Calculated properties

formula	system	functional	result
painite (CaAl$_9$ZrO$_{15}$(BO$_3$))	temperature: 300 K	r²SCAN	median phonon MFP for thermal transport 29 nm; median velocity of the phonons responsible for heat conduction 4.6 km s⁻¹; median heat-carrier lifetime 6.2 ps
zircon-type ErPO$_4$	-	r²SCAN	frequency of the highest polar LO mode 1191 cm⁻¹